Simulation summary

According to r²SCAN, Re on Si's site at the Lomer edge dislocation in Si (space group Fd-3m) (Burgers vector 1/2⟨110⟩, line along ⟨110⟩, glide plane (001), core structure: 5/7 ring, one defect per 15.4 Å of line) (remark: the crystal between the cell's cores is strongly sheared) has a d_min(Re–X) in bulk, X = any neighboring atom, charge state -1 of 2.34 Å and a Lowdin charge of Re, bulk defect in charge state -1 of 0.06 e.